{"compound": "InScSTe2", "system": "isolated sheet, +1% biaxial strain in its plane", "method": "PBEsol", "strain energy [meV per atom]": 1.560, "mean in-plane 2D stress (positive = tensile) [N/m]": 1.043}
{"compound": "GeSiCSn", "space_group": "#156", "method": "r2SCAN+rVV10", "near-Fermi-level density of states (DOS, window half-width ≈ 0.2 eV) [states/eV per atom]": 0.167}
{"compound": "TiMoAl4", "space_group": "#38", "system": "+2% biaxial strain in the (010) plane, other dimensions held", "method": "PBEsol", "calculated band-gap energy [eV]": 0.00}
{"compound": "ordered Si0.5Sn0.5", "space_group": "#13", "method": "LAK", "remark": "doubtful: it includes the strain energy of another functional's geometry", "formation energy [eV/atom]": 0.61}
{"compound": "ordered Ga0.5Al0.5N", "space_group": "#156", "method": "GLLB-SC", "electron effective mass m* [m_e]": 0.25}
{"compound": "In2GaAs3", "space_group": "#119", "system": "+2.4% biaxial strain in the (001) plane", "method": "PBE+D4", "strain energy [meV per atom]": 7.111, "direction-averaged in-plane stress σ_ip (positive for tension) [GPa]": 1.719}
{"compound": "Na2FeCr3O8", "space_group": "#12", "method": "PBE+U", "formation energy [eV/atom]": -2.02}
{"compound": "PbGe9", "space_group": "#44", "method": "LAK", "near-Fermi-level density of states (DOS, window half-width ≈ 0.2 eV) [states/eV per atom]": 0.033}